Mg2ZrAu [Pnma] was studied in r2SCAN, where its E_form equals -0.28 eV atom⁻¹.
Within r2SCAN, TiGa2MgO6 [P63mc, no. 186] is found to have a mass density of 4.85 g cm⁻³, a ΔE vs. competing phases of -3 meV/atom and a cohesion energy of 5.59 eV atom⁻¹.